Computed values

low-density amorphous structure of InGaZnO4 at 5.53 grams per cubic centimetre, O atom (neighbours In at 2.16 Å (which has 6 O), Zn at 2.21 Å (5 O), In at 2.24 Å (4 O), In at 2.25 Å (6 O); 3.24 Å from the defect) at an O vacancy holding one H (charge 0; as H on metal; the missing O was bonded to 1 In, 1 Ga and 1 Zn; nearest metals Ga at 1.7 Å, Zn at 2.2 Å, In at 2.6 Å, Zn at 3.1 Å and Zn at 3.5 Å) by HSE06 on r2SCAN geometries (remark: a learned potential made the glass; this form is never the stable one in HSE06) → s-orbital spin population in the atom's PAW sphere 0.006 electrons, np↑ − np↓ within the atomic PAW sphere 0.062 electrons